DFT results

Calculations on V5Ru4Ni (P4/mmm, #123) with DFT (r2SCAN) yield a ΔEf of -0.24 eV per atom.
With PET-OMat-S (machine-learned potential), we obtain for MgHf2Pt4Zn (R-3m, #166) a ΔEf of -0.94 eV per atom.
With DFT (PBEsol), we obtain for YSc3In2N6 (Amm2) a ΔEf of -1.25 eV per atom.
With r²SCAN+rVV10, we obtain for Sn3PtSSe7 (Cm) a ΔEf of -0.45 eV per atom.
With DFT-LDA, we obtain for HfZr2Se6 (P-31m, #162) (ordered P-31m structure with 33% unlike-atom pairs) (remark: doubtful: it includes the strain energy of another functional's geometry) a ΔEf of -1.39 eV per atom.
With OFR2, we obtain for HfZr2In (P4/mmm, #123) a ΔEf of -0.25 eV per atom.
With DFT (PBEsol), we obtain for TeSe (Fm-3m, #225) a ΔEf of 0.03 eV per atom.
Calculations on Ga7Bi2 (P-31m, #162) with DFT-LDA (remark: doubtful: it includes the strain energy of another functional's geometry) yield a ΔEf of 0.16 eV per atom.
With PET-MAD-S 1.6 (machine-learned potential), we obtain for Sc3AlIn2F14 (Imm2, #44) a ΔEf of -3.67 eV per atom.
Calculations on Mn5Ni (P-62m, #189) with r²SCAN+rVV10 yield a ΔEf of 0.39 eV per atom.
With MACE-MPA-0 (machine-learned potential), we obtain for Nb2Sn (P63/mmc, #194) a ΔEf of -0.05 eV per atom.
With SevenNet-0 (machine-learned potential), we obtain for PbSnZnSe3 (P21/m, #11) a ΔEf of -0.51 eV per atom.